DFT (r2SCAN) predicts that the (021) surface plane of orthorhombic lanthanum lutetium oxide has a γ<sub>surf</sub> of 1.39 J/m².
DFT (r2SCAN) gives PtCuAs<sub>4</sub> (space group #14) a volume per atom of 17.9 A^3/atom.
r²SCAN+rVV10 predicts that Ra<sub>2</sub>P<sub>2</sub>S<sub>6</sub> (space group #12) (non-spin-polarized) has a volume per atom of 25.1 A^3/atom.
hybrid DFT (HSE06) predicts that Na4TeO5 (space group P-1) has a calculated energy band gap of 4.02 eV.